{"formula": "SiF2I(ads) → SiF2(ads) + I(ads) on hexagonal MoSi2(10-11) (Si termination)", "xc": "rev-vdW-DF2", "remark": "the surface itself rearranges", "Si-I distance in the transition state (breaking bond) [Å]": 3.02, "magnitude of the transition state's imaginary frequency (rigid slab) [cm-1]": 126, "net Bader charge on the adsorbate in the transition state [e]": -0.48, "zero-point correction to the forward barrier [eV]": -0.01}
{"formula": "the Σ19 (331) twin boundary in B20 CoSi", "xc": "DFT-r2SCAN", "remark": "r2SCAN probably overstates its magnetism; the boundary was relaxed in a higher electronic state", "radius of the largest interstitial hole, to the nearest nucleus [Å]": 1.98}
{"formula": "isolated neutral Cd–Pt diatomic system", "case": "ΔE = E_pair − ΣE_atom, lowest electronic state identified", "xc": "scalar-relativistic MP2", "remark": "not checked against measurements; lacks spin-orbit coupling, which matters here", "interaction energy (1.8 Å apart) [eV]": 6.363, "interaction energy (2 Å apart) [eV]": 0.830}
{"formula": "gas-phase reaction Si(CH3)3(OCH3) + Si(OCH3)(OSiH3)3 → Si(CH3)3(OSi(OSiH3)3) + CH3OCH3", "case": "second reactant: a molecular model of a methoxy group; surface modeled: silica", "xc": "transition-state theory with Eckart tunneling on PBE0-D3(BJ)//ωB97X-D3(BJ)", "remark": "not checked against measurements", "log10 of the rate constant in cm³ molecule⁻¹ s⁻¹ (100 °C, high-pressure limit)": -60.2, "log10 of the rate constant in cm³ molecule⁻¹ s⁻¹ (200 °C, high-pressure limit)": -51.2, "log10 of the rate constant in cm³ molecule⁻¹ s⁻¹ (300 °C, high-pressure limit)": -45.3, "log10 of the rate constant in cm³ molecule⁻¹ s⁻¹ (400 °C, high-pressure limit)": -41.1}
{"formula": "amorphous InGaZnO4", "case": "O atom (of a hydroxyl; neighbours Zn at 1.96 Å (which has 4 O), Ga at 2.08 Å (5 O), Zn at 2.31 Å (5 O); H at 0.970 Å; 0.97 Å from the defect) at interstitial H (charge -1; as a hydroxyl; nearest metals Zn at 2.4 Å, Ga at 2.4 Å, Zn at 2.7 Å, In at 3.1 Å and In at 3.3 Å)", "xc": "DFT-r2SCAN", "remark": "not checked against measurements; a learned potential made the glass; metals trap two of the electrons, and in HSE06 such forms are almost never as stable as charge +1; includes a lasting rearrangement of the glass; without the cell's charged background, about 0.2 eV higher per unit of positive charge; with the core hole its sign may differ", "initial-state O 1s binding-energy shift (relative to its element's mean in the defect-free film) [eV]": 0.72, "initial-state O 1s binding-energy shift (relative to the same atom without the defect) [eV]": 1.44}
{"formula": "the gas-phase protolysis CoCl2 + HI → CoClI + HCl", "xc": "collision-limit rate theory on ωB97M-V//ωB97X-D3(BJ)", "remark": "this method missed its lab check on rates; no saddle was found, and the real rate may be far lower", "log10 of an upper bound on the rate constant in cm³ molecule⁻¹ s⁻¹ (100 °C, high-pressure limit)": -9.6, "log10 of an upper bound on the rate constant in cm³ molecule⁻¹ s⁻¹ (200 °C, high-pressure limit)": -9.5, "log10 of an upper bound on the rate constant in cm³ molecule⁻¹ s⁻¹ (300 °C, high-pressure limit)": -9.5, "log10 of an upper bound on the rate constant in cm³ molecule⁻¹ s⁻¹ (400 °C, high-pressure limit)": -9.5}
{"formula": "isolated neutral He–Tl diatomic system", "case": "ΔE = E_pair − ΣE_atom, lowest electronic state identified", "xc": "scalar-relativistic CCSD(T)", "remark": "not checked against measurements; lacks spin-orbit coupling, which matters here", "interaction energy (1.2 Å apart) [eV]": 12.38, "interaction energy (1.3 Å apart) [eV]": 8.474, "interaction energy (1.4 Å apart) [eV]": 5.871, "interaction energy (1.5 Å apart) [eV]": 4.110, "interaction energy (1.6 Å apart) [eV]": 2.900, "interaction energy (1.8 Å apart) [eV]": 1.462}
{"formula": "orthorhombic antipolar HfO2 (space group No. 61, Pbca) containing tin on 6.25% of its cation sites", "case": "stress-free, Hf30Sn2O64 SQS supercell, one configuration", "xc": "r²SCAN+rVV10", "remark": "not checked against measurements", "shortest edge of the pseudocubic cell [Å]": 4.991, "middle edge of the pseudocubic cell [Å]": 5.048, "longest edge of the pseudocubic cell [Å]": 5.217}
{"formula": "bare Ru(0001)", "case": "bis(ethylbenzene)molybdenum adsorbed, 1.01 nm² cell, gas at 10 Pa", "xc": "transition-state theory on r²SCAN+rVV10", "remark": "a structure isn't fully relaxed; crowded by its periodic images; the adsorbed molecule has a nearly broken bond", "log10 of the equilibrium fractional coverage by the intact molecule, ignoring reactions (250 °C)": 0.0}
{"formula": "amorphous oxide with a metal composition of In:Ga:Zn = 1:3:2", "case": "O atom (bonded to 1 Ga and 3 Zn at 1.87 to 2.08 Å), quenched structure 3, no defects", "xc": "DFT-r2SCAN", "remark": "such values missed their lab check; a learned potential made the glass", "quadrupole coupling C_Q of ¹⁷O [MHz]": 2.67, "field-gradient asymmetry η": 0.08}
{"formula": "gas-phase DEA reaction LaCl2Br + e⁻ → LaClBr + Cl⁻", "xc": "CCSD(T)//ωB97X-D3(BJ)", "remark": "not checked against measurements", "thermochemical threshold energy at 0 K [eV]": 1.77}
{"formula": "gas-phase reaction TaCl4(NHMe) → TaHCl4 + HN=CH2", "xc": "CCSD(T)//PBE0-D3(BJ)", "remark": "not checked against measurements", "reaction enthalpy at 298 K [kJ/mol]": 219.1}